At the r2SCAN+rVV10 level, NbSbSe4 in P-1 shows a volume of 26 Å³/atom.